Calculated properties

CsCl-type MgTl(110) | learned potential, on a structure that it relaxed and DFT didn't | MLIP adsorption energy of Cl (MLIP-relaxed structure, no DFT relaxation) -1.70 eV | adsorption energy of CO predicted by a machine-learned interatomic potential on its own optimized structure, with no DFT optimization -0.18 eV | machine-learning force field (MLFF) ΔE_ads(Cl) − ΔE_ads(CO) after MLFF relaxation with no DFT refinement -1.52 eV
orthorhombic chromium monoboride(010) [Cmcm], nonmagnetic calculation | GGA-PBE | vacuum work function 4.17 eV; vs observed: CrB (Cmcm): work function = 3.03 eV (298 K)
Cs8Nb2O9 [P-1] | r²SCAN | total magnetic moment per atom 0.00 μ_B/atom
tetragonal Cs2YbCl4 [I4/mmm] | r2SCAN+rVV10 | D_calc 3.97 g/cc | energy relative to competing phases 6 meV atom⁻¹ | cohesive energy 3.82 eV/atom